Simulation summary

rev-vdW-DF2 run on LaW2SiGeC (P4mm) finished: average volume per atom = 16.8 Å3/atom
HSE run on FeSi (Pm-3m), under biaxial strain of +3% in the (001) plane finished: electronic DOS in a window of about ±0.2 eV centered on the Fermi energy = 0.051 states/eV per atom, elastic strain energy = 34.34 meV per atom, average in-plane stress (tensile positive) = 17.30 GPa
mBEEF run on Ta3Cr5 (P4/mmm) finished: average volume per atom = 13.4 Å3/atom
r²SCAN run on InAlSe3 (Cc) finished: average distance d_avg from Al to the 4 nearest atoms = 2.415 Å
GGA-PBEsol run on Sc2RuCu2 (I4/mmm) finished: formation energy per atom = -0.41 eV/atom
M05-2X run on CsMg2Cd2P3 (P4mm), on the lattice of CsMg2Cd2As3 finished: calculated direct band gap = 3.761 eV
HSE run on LaLuAg2Cu2Zn6 (Imm2), under biaxial strain of -0.8% in the (010) plane finished: calculated bandgap = 0.00 eV
vdW-DF2 run on Hf2SnSSe5 (Cm), uniaxial strain ∥ [010]: +3%, transverse dimensions constant (remark: without LO-TO splitting) finished: highest Γ-point phonon frequency = 279 1/cm